Calculated properties

| Compound | Symmetry | Case | Theory | Volume in RPBE [Å³ per atom] | Formation energy in RPBE [eV per atom] |
|---|---|---|---|---|---|
| BePt(CN)₂ | R3m, no. 160 | compare: mixture | RPBE | 11.21 | 0.080 |
| CaBeSi | P6₃/mmc, no. 194 | compare: mixture | RPBE | 19.53 | -0.323 |